Computed values

Ir adatom on Co(10-10)
functional: RPBE
d(ad–Co), shortest, most stable site: 2.41 Å
Δz from the clean surface's topmost atom, at the most stable binding site: 1.38 Å
QTAIM (Bader) charge at the minimum-energy site: -0.52 e
adatom spin moment magnitude (Hirshfeld) at the preferred adsorption site: 1.38 μ_B

one Mo atom adsorbed on two Co monolayers grown pseudomorphically on Cu(100)
functional: GGA-PBEsol
remark: functionals disagree on its spin; the added element's arrangement is assumed
d_TS(ad–Co), shortest, lowest-barrier hop: 2.09 Å
adatom height at the transition state of the easiest hop, relative to the clean surface's outermost atom: 1.40 Å
net atomic charge from Bader analysis at the saddle of the easiest hop: 0.41 e
magnitude of the adatom's Hirshfeld spin moment at the transition state of the lowest-barrier hop: 0.99 μ_B